* amorphous InGaZnO4, O atom (bonded to 1 In, 1 Ga and 1 Zn; 3.90 Å from the defect) at interstitial H (charge +1; as a hydroxyl; nearest metals Zn at 2.2 Å, Ga at 2.3 Å, In at 2.4 Å, In at 2.6 Å and Zn at 2.7 Å): DFT (r2SCAN) (remark: such values missed their lab check; a learned potential made the glass) quadrupole coupling C_Q of ¹⁷O 3.54 MHz, field-gradient asymmetry η 0.69